Computed values

## As2Se3 (C2/m), interstitial Si
r2SCAN+rVV10 with HSE06 band edges results
remark: a lower state may be missing; a charge may not be stable; this method missed its lab check
(+2/+1) charge transition level above the VBM: 0.78 eV
(+2/+1) charge transition level below the CBM: 0.28 eV
(+1/0) charge transition level above the VBM: 0.81 eV
(+1/0) charge transition level below the CBM: 0.26 eV

## oxygen-deficient ferroelectric o-phase HfO2 (Pca2_1), uncompensated, O-site vacancy fraction 6.25%, zero stress, Hf32O60 supercell, single domain, axis 1 ∥ long axis, axis 3 ∥ P (fluorite reference)
HSE06 hybrid DFT results
remark: not checked against measurements
piezoelectric tensor element e33: -1.70 C m⁻²
piezoelectric tensor element e31: -1.52 C m⁻²
piezoelectric tensor element e32: -1.33 C m⁻²
piezoelectric tensor element e15: -0.19 C m⁻²
piezoelectric tensor element e24: 0.60 C m⁻²

## the reaction H2O* → OH* + H* on Ni/Si-terminated NiSi(010) (axes b < a < c)
rev-vdW-DF2 results
d_TS(O-H), breaking bond: 1.23 angstrom
absolute value of the transition-state imaginary frequency, frozen slab: 1136 cm^-1
q_ads(TS), net Bader charge: -0.43 e
ZPE(TS) − ZPE(reactant state): -0.14 eV

## the reaction cyclo[CH2CH2CH2CHCH2CH2CHCH]* → cod* + H* on Si-terminated PtSi(011) (axes b < a < c), cod: 1,5-cyclooctadiene
rev-vdW-DF2 results
d_TS(C-H), breaking bond: 1.16 angstrom
absolute value of the transition-state imaginary frequency, frozen slab: 62 cm^-1
q_ads(TS), net Bader charge: -0.88 e
ZPE(TS) − ZPE(reactant state): -0.12 eV

## gas-phase ion-pair formation e⁻ + Si(nBu)Cl2 → SiCl2⁻ + nBu⁺ (rearranged) + e⁻
r2SCAN-D4//ωB97X-D3(BJ) results
remark: not checked against measurements
thermochemical threshold at 0 K: 7.76 eV

## S solute at the fcc Ir Σ3 (112)[1-10] STGB, substitutional at Ir site, 5.52 solute atoms/nm²
r2SCAN meta-GGA results
minimum S-Ir distance: 2.29 angstrom
minimum S-S distance: 2.72 angstrom
net Bader charge of the S solute atom: -0.19 e
expansion normal to the boundary relative to the clean boundary: 0.16 angstrom

## anatase (TiO2), Ti-site vacancy, charge 0, spin 1, about C1 symmetry, nucleus: O with 3 Ti at 1.87 to 2.15 Å, 3.53 Å from the atom with the most spin
HSE06 hybrid DFT results
remark: the state is in doubt
isotropic hyperfine interaction with the oxygen-17 nucleus: -1.40 MHz
anisotropic ¹⁷O hyperfine coupling constant b (A∥ = a + 2b): -1.22 MHz
¹⁷O quadrupole coupling constant: -2.39 MHz
asymmetry of the EFG tensor: 0.78
spin density integrated over the atom's Voronoi cell: 0.012 electrons
local p-channel spin population (PAW-sphere projection): 0.010 electrons

## gas-phase reaction Sr(acac)2 → Sr(acac) + acac, acac: acetylacetonato
ωB97M(2)//PBE0-D3(BJ) results
remark: not checked against measurements
BDE at 298 K: 484.1 kJ/mol

## OH-terminated α-cristobalite SiO2(101) bearing 4.9 single Si–OH groups per square nanometer, N atom (in C6H19GaN3; bonded to 2 C and Ga) of reacted Ga(NMe2)3 (turned into C6H19GaN3 (with H from the slab, on O)), at a coverage of 0.61/nm²
r2SCAN+rVV10 results
remark: other products may be lower
N-C bond distance: 1.44 angstrom
N-Ga bond distance: 1.83 angstrom
vertical distance above the highest heavy atom of the adsorbate-free surface: 2.4 angstrom

## polar orthorhombic (Pca21) Hf0.5Zr0.5O2 with Sr on 3.12% of the cation sites and compensating vacancies on 1.56% of the O sites, (001) film at +1% biaxial strain, one quasi-random Zr16Hf15SrO63 cell, single domain, axis 1 the long one and 3 along the polarization as counted from fluorite
DFT-LDA results
remark: not checked against measurements
elastic stiffness C44: 86 GPa
elastic stiffness C55: 83 GPa
elastic stiffness C66: 114 GPa

## Cl⁻ + IrCl2Br⁺ ion-pair channel of gas-phase IrCl3Br under electron impact
PBE0-D3(BJ)//ωB97X-D3(BJ) results
remark: not checked against measurements; a ground state's spin is unsure
thermochemical threshold at 0 K: 8.14 eV

## amorphous Ga-Zn-O with Ga:Zn = 1:1, Zn atom (neighbours O at 1.87, 1.95, 1.96 and 1.97 Å; nearest metal Zn at 3.02 Å), quenched structure 1, no defects
r2SCAN ΔSCF results
remark: not checked against measurements; a learned potential made the glass
ΔBE(Zn 2p) relative to the Zn mean in the defect-free film: -0.37 eV

## bond scission of adsorbed AlCl3 that gives AlCl2* and Cl* on ruthenium (0001)
optB88-vdW//rev-vdW-DF2 results
remark: this method puts whole depositions too far uphill
reaction energy for separately adsorbed reactants and products: -0.29 eV

## Ruddlesden-Popper-type Sr4Zr3O10, stress-free P21/c crystal, undistorted RP cell directions, a no longer than b
PBEsol on r2SCAN+rVV10 geometries results
remark: not checked against measurements; the Ruddlesden-Popper cell can't hold tilts that may lower it
mean Born dynamical charge of oxygen in the a direction: -2.74 e
mean Born effective charge Z*_bb of O: -2.74 e
average dynamical effective charge of oxygen in the c direction: -2.69 e

## amorphous In-Ga-O with In:Ga = 1:1, O atom (neighbours Ga at 1.92 Å (which has 4 O), In at 2.12 Å (5 O), In at 2.15 Å (5 O); 2.53 Å from the defect) at an O vacancy (charge 0; the missing O was bonded to 3 Ga; nearest metals Ga at 1.5 Å, Ga at 1.7 Å, Ga at 2.5 Å, In at 3.0 Å and Ga at 3.3 Å)
r2SCAN with half a core hole results
remark: such values missed their lab check; a learned potential made the glass
O K-edge XANES onset shift (same atom, with defect minus without): 0.07 eV
ΔE_centroid (O K-edge XAS, relative to the same atom without the defect): -0.06 eV

## NiB (Cmcm)
DFT (PBEsol) results
remark: not checked against measurements
G/A (ballistic) across (001): 0.859 ×10¹⁵ S/m²
G/A (ballistic) across (100): 0.581 ×10¹⁵ S/m²
G/A (ballistic) across (010): 0.706 ×10¹⁵ S/m²
G/A (ballistic) across (110): 0.600 ×10¹⁵ S/m²
G/A (ballistic) across (101): 0.684 ×10¹⁵ S/m²
G/A (ballistic) across (011): 0.807 ×10¹⁵ S/m²

## amorphous In-Ga-Zn oxide (In:Ga:Zn = 1:2:1), O atom (bonded to 1 In and 2 Ga; 2.73 Å from the defect) at an O vacancy holding one H (charge +1; as H on metal; the missing O was bonded to 1 In and 2 Ga; nearest metals Ga at 1.8 Å, In at 1.9 Å, Ga at 2.2 Å, Ga at 3.6 Å and Ga at 3.7 Å)
LAK on r2SCAN geometries results
remark: such values missed their lab check; a learned potential made the glass; includes a lasting rearrangement of the glass
¹⁷O NMR quadrupolar coupling parameter C_Q: 4.56 MHz

## clean Ru(0001) surface versus an a-HfO2 surface with 6.7 OH groups per nm², initial uptake of tricarbonyl(trimethylenemethane)ruthenium after the inhibitor 3-hexyne (100 Pa; a layer with a one-molecule gap in each cell wherever it stays), partial pressure of the precursor: 10 Pa
transition-state theory on rev-vdW-DF2//r2SCAN+rVV10 (no better than guessing on published processes) results
remark: this method missed its lab check on sticking probabilities; first steps on ideal surfaces, not a film's selectivity; one patch of a glass that a learned potential made; the limits are for a further step that takes 1 s or no time; this approach missed its lab check on selectivity; uptake on Ru(0001) is rough
lower estimate of log10 of the relative uptake rate, Ru(0001) vs. HfO2, at T = 150 °C: -2.8
lower estimate of log10 of the relative uptake rate, Ru(0001) vs. HfO2, at T = 250 °C: -2.2
lower estimate of log10 of the relative uptake rate, Ru(0001) vs. HfO2, at T = 350 °C: -1.8
upper limit of log10(R_Ru(0001)/R_HfO2) for uptake at 150 °C: -0.4
upper limit of log10(R_Ru(0001)/R_HfO2) for uptake at 250 °C: 0.2
upper limit of log10(R_Ru(0001)/R_HfO2) for uptake at 350 °C: 0.0

## F⁻ + AlH⁺ ion-pair channel of gas-phase AlHF under electron impact
ωB97M-V//ωB97X-D3(BJ) results
remark: not checked against measurements
thermochemical threshold at 0 K: 9.98 eV

## first transition state in the aqueous cleavage of the Si-C bond of Si(OSiH3)2(OH)-CH3 (a cluster model of a low-k organosilicate) by acid hydrolysis with H3O⁺, 3 further explicit waters, etchant at 1 mol/L, dissociative path; at this point: Si-C breaks and 3 H transfers
ωB97M-V/SMD//B3LYP-D4 results
Wiberg index of the scissile Si–C bond to the leaving group: 0.46
IAO charge on the central Si atom: 1.93 e
intrinsic atomic orbital (IAO) charge of the departing carbon: -0.92 e

## bare Mo(110) slab, reaction [C4H10N]* + MoO2Cl2 → Cl* + [C4H10N]MoO2Cl* at a full inhibitor layer of butylamine (bound by BuNH2 → C4H10N* + ½ H2; 5.9 per nm²), less one molecule per cell,, 1.54 nm² surface unit cell, gas-phase pressure of 10 Pa
transition-state theory on r2SCAN+rVV10 results
remark: not checked against measurements; from a constrained structure, not a true saddle; other bonds change too; the adsorbed precursor is ionized, so this holds only at about one per cell; the top may be a constrained point on the way into the layer; with estimated vibrations
log10 of the net rate per site in s⁻¹ at 250 °C, for this reaction in the absence of competing ones: 2.1
log10 of the net rate per site in s⁻¹ at 400 °C, for this reaction in the absence of competing ones: 1.5
log10 of the net rate per site in s⁻¹ at 550 °C, for this reaction in the absence of competing ones: 1.2

## amorphous MoO3 with 4.1 OH per nm² (a model of molybdenum's native oxide), reaction O-H* + HfCl4 → O-HfCl3* + HCl at a full inhibitor layer of (dimethylamino)trimethylsilane (bound by SiMe3(NMe2) + H* → SiC3H9* + C2H7N; 2.7 per nm²), less one molecule per cell,, 1.46 nm² cell
HSE06-D3(BJ)//r2SCAN+rVV10 results
remark: not checked against measurements; a surface atom is drawn up, over an unknown barrier; an unconfirmed saddle; one patch of a glass that a learned potential made
E_TS relative to the separated reactants: -0.40 eV
E_a from the adsorbed state: 0.69 eV
ΔE_TS, inhibited minus uninhibited surface, each at its best site: 0.11 eV

## Si3Ge (space group P-4m2) in which As replaces 2.08% of the Si atoms (7.5×10²⁰ cm⁻³), ordered alloy, periodic array of neutral dopants, site beside 2 Si and 2 Ge, at the undoped r2SCAN lattice, site symmetry mm2, no spin-orbit coupling
LAK on r2SCAN geometries results
remark: not checked against measurements; another form is close in energy, and other methods may prefer it
doping-induced valence band edge shift (aligned at the host cores): -0.053 eV
unfolded spectral weight of the valence band maximum: 99 %
As character of the VBM: 1.5 %
doping-induced conduction band edge shift (aligned at the host cores): -0.042 eV
CBM spectral weight: 99 %
percentage contribution of arsenic to the conduction band minimum (CBM): 2.2 %

## rutile GeO2 (P42/mnm), Ge-site vacancy neighboring a F atom occupying an O lattice site, global-minimum configuration found for each charge state
DD-r2SCAN results
remark: not checked against measurements
lowest of the three principal elastic dipole components, charge -3, Fermi level pinned to the VBM (positive = lattice dilation): 4.9 eV
intermediate principal component of the defect elastic dipole in charge state -3, Fermi energy at the valence-band maximum, positive for a defect that expands the host: 13.7 eV
maximum eigenvalue of the elastic dipole tensor P_ij for q = -3 and E_F = E_VBM (positive = expansive): 14.8 eV